Computed values

1. clinoenstatite (magnesium metasilicate): SevenNet-l3i5 (machine-learned potential) E_form -2.81 eV atom⁻¹ [measured: formation enthalpy -1545 kJ/mol, or -3.2026 eV/atom (clinoenstatite, 298.15 K)]
2. tetragonal TiTaO4 (titanium tantalum oxide) (P-4m2): LAK (remark: doubtful: it includes the strain energy of another functional's geometry) E_form -3.09 eV atom⁻¹
3. rhombohedral Sn7MgO8 (tin magnesium oxide) (R3m): rSCAN (remark: doubtful: it includes the strain energy of another functional's geometry) E_form -1.40 eV atom⁻¹
4. rhombohedral La2GaAlO6 (lanthanum gallium aluminum oxide) (R-3): PBE (remark: doubtful: it includes the strain energy of another functional's geometry) E_form -2.96 eV atom⁻¹
5. cubic Ni-Cu compound NiCu2 (Fm-3m): AM05 E_form 0.64 eV atom⁻¹
6. MgHg4O5 (R3m): rSCAN (remark: doubtful: it includes the strain energy of another functional's geometry) E_form -0.74 eV atom⁻¹
7. tetragonal Co-Cu compound Co2Cu (I4/mmm): r2SCAN (remark: doubtful: it includes the strain energy of another functional's geometry) E_form 0.11 eV atom⁻¹
8. tetragonal Li2Ni2CS (P4mm): MACE-MPA-0 (machine-learned potential) E_form -0.26 eV atom⁻¹
9. trigonal lanthanum yttrium oxide (LaYO3) (P3m1): PBEsol E_form -3.53 eV atom⁻¹
10. cubic nickel disilicide (NiSi2) (Fm-3m): PET-OMat-S (machine-learned potential) E_form -0.35 eV atom⁻¹ [measured: formation enthalpy -20.7 kcal/mol, or -0.299 eV/atom (CaF2 type)]
11. EuGe2-type calcium disilicide: WC E_form -0.45 eV atom⁻¹ [measured: CaSi2 (C12, R-3m): formation enthalpy -151 kJ/mol (298 K)]
12. Ga3Al2InN6 (P31m): PET-OMat-S (machine-learned potential) E_form -0.73 eV atom⁻¹
13. monoclinic RbMg4LaAs4 (rubidium magnesium lanthanum arsenide) (P2/m): PBE (remark: doubtful: it includes the strain energy of another functional's geometry) E_form -0.81 eV atom⁻¹
14. BaTl2 (P6/mmm): PBE+D3(BJ) (remark: doubtful: it relaxed to a cell whose proportions differ from the given one's by over 8%) E_form -0.36 eV atom⁻¹
15. trigonal Rh-Co-Ni compound RhCo6Ni5 (P3m1): r2SCAN (remark: doubtful: it includes the strain energy of another functional's geometry) E_form 0.02 eV atom⁻¹
16. NbTiIr4 (F-43m): PBE (remark: doubtful: it includes the strain energy of another functional's geometry) E_form -0.28 eV atom⁻¹